According to PBEsol ΔSCF on r²SCAN+rVV10 geometries, a C atom (in CH5O3Si; bonded to 3 H and Si) of the adsorbed product of the step O-SiH2Me* + O3 → O-SiHMe(OOOH)* (earlier: SiH3Me binds at O-H and loses H as H2) on α-cristobalite SiO<sub>2</sub> (101) with silanol number α<sub>OH</sub> = 4.9 nm⁻² (single silanols) (surface coverage 0.61 nm⁻²) (remark: not checked against measurements; the product may have lower forms) has a core-level C 1s binding-energy shift (relative to C bonded to 3 H and Si in gaseous SiH3Me) of -0.59 eV.
At the r²SCAN ΔSCF on r²SCAN+rVV10 geometries level, a C atom (in C9H24HfN3; bonded to 3 H and N; one of 3 alike) of the adsorbed product of the step Ge-H* + Hf(NEtMe)4 → Ge-Hf(NEtMe)3* + HNEtMe on H/Ge(100)-(2×1) (1 ML, one H per dimer atom) (surface coverage 0.78 nm⁻²) (remark: not checked against measurements; the product may have lower forms) shows a core-level C 1s binding-energy shift (relative to C bonded to 3 H and N in gaseous Hf(NEtMe)4, a mean over 4 such atoms) of -0.63 eV, an initial-state part of the C 1s shift (relative to C bonded to 3 H and N in gaseous Hf(NEtMe)4, a mean over 4 such atoms) of 0.99 eV and a final-state (screening) part of the C 1s shift (relative to C bonded to 3 H and N in gaseous Hf(NEtMe)4, a mean over 4 such atoms) of -1.62 eV.
At the PBEsol ΔSCF on r²SCAN+rVV10 geometries level, a C atom (bonded to H and 2 C; one of 5 alike) of intact adsorbed MgCp2 on uncovered (0001) face of cobalt (surface coverage 1.19 nm⁻²) (remark: not checked against measurements; partly dissociated, with a bond stretched by over 18%; at best metastable, as a reacted form is lower) shows a core-level C 1s binding-energy shift (relative to C bonded to H, 2 C and Mg in gaseous MgCp2, after adding the adsorbate-free surface's work function) of -0.77 eV.
At the PBEsol ΔSCF on r²SCAN+rVV10 geometries level, a C atom (in CHO2; bonded to H and 2 O) of reacted HCOOH (split into CHO2 (on Ga) and H (on O)) on hydroxylated β-Ga<sub>2</sub>O<sub>3</sub>(010) surface with 5.8 terminal and 5.8 bridging OH groups per nm² (surface coverage 0.73 nm⁻²) (remark: not checked against measurements; other products may be lower; less sure, as electrons probably drifted into a level that the hole pulls down) shows a core-level C 1s binding-energy shift (relative to C bonded to H and 2 O in gaseous HCOOH) of -2.04 eV.